rev-vdW-DF2 gives Rh(hfac)(CO)2 adsorbed on Rh(100) (hfac: hexafluoroacetylacetonate) (remark: this method missed its lab check) an adsorption energy E_ads (negative = bound) of -4.26 eV and an E_f [Rh(s)/CH4(g)/H2O(g)/HF(g)/H2(g) references] of 9.83 eV.
DD-PBE0 on r2SCAN geometries gives an added cobalt atom in amorphous SiO2 of low density (mean over the most stable site of each cell) (remark: not checked against measurements; the glass is a bond-switching model) an E(+2/+1) - E_VBM of 5.35 eV and an E(+1/-1) - E_VBM of 7.98 eV.
RPBE//rev-vdW-DF2 predicts that CCHCHCHCCHCHC(ads) → CHCHCCHCHC(ads) + CHC(ads) on Pt(111) (remark: not checked against measurements) has an energy change of the surface reaction, each species adsorbed on its own of 0.55 eV.
RPBE ΔSCF on r2SCAN+rVV10 geometries gives a C atom (in C3H7O; bonded to 3 H and C; one of 2 alike) of reacted Ti(OiPr)4 (split into C9H21O3Ti (on Mo and O) and C3H7O (on Mo)) on O-covered Mo(110) (0.50 ML, threefold sites, 2×1) (θ = 0.55 nm⁻²) (remark: its lab check passed, but had no case like this; other products may be lower) a C 1s BE (vs. E_F, one-point calibration to experiment) of 284.82 eV.
r²SCAN gives Ge on Si's site next to Si on N's site in beta-Si3N4 (space group P63/m) (charge +2, Cs symmetry, atom: the defect's Si, with 4 N and 1 Si as neighbours) a largest wavenumber from the one-atom partial Hessian (rest of the lattice frozen) of 705 cm-1, an Einstein wavenumber along the intermediate principal axis (all other atoms fixed) of 589 cm-1 and a single-atom vibrational frequency in the softest direction with all other atoms frozen of 469 cm-1.
r2SCAN+rVV10 gives a wurtzite-phase Al0.67Sc0.33N(0001) layer between two molybdenum (110) contacts held at the same potential (8 cation planes thick, ordered alloy with zigzag chains of the rarer cation, bcc Mo strained to fit the film, abrupt single-domain model, with 1/3 H added for each outermost cation at its top interface, at the top electrode) (remark: this method missed its lab check; includes any change in the interface's bonding) a change in the interfacial barrier E_C − E_F on ferroelectric switching (P away from minus toward the electrode) of -0.30 eV and an eff. screening length of -0.012 angstrom.
ωB97M-V/SMD//B3LYP-D4 gives the aqueous cleavage of the Si-Ge bond of SiH-Ge at a corner of a ten-atom cage cut from silicon and capped with H, as on a (111) face, with Si elsewhere (a cluster model of SiGe) by F⁻ (1 M etchant, 3 more waters treated explicitly, associative channel) (remark: this method missed its lab check; ωB97M-V's barriers for Ge and SiGe are far above those from measured etch rates) a gas-phase electronic component of the free-energy barrier at 25 °C of -64.0 kJ mol⁻¹, a solvation contribution to the Gibbs free energy of activation (implicit solvent, 25 °C) of 103.0 kJ mol⁻¹, a zero-point correction to the Gibbs free energy barrier at 25 °C of -5.8 kJ mol⁻¹, a thermal enthalpy term in the activation free energy at 25 °C of -0.6 kJ mol⁻¹ and an entropy correction (-TΔS) to the Gibbs activation energy at 25 °C of 59.2 kJ mol⁻¹.
GGA-PBEsol gives a missing Hf atom neighboring the N interstitial in orthorhombic HfSi (space group Pnma, orthorhombic) (remark: not checked against measurements) a ΔE_f relative to the most stable N site (Hf-rich limit set by E_f = 0 for a native defect) of 6.29 eV, a ΔE_f relative to the most stable N site (Si-rich limit set by E_f = 0 for a native defect) of 0.19 eV and a relative formation energy of N (most stable site = 0) at chemical potentials midway between the two limits of 2.51 eV.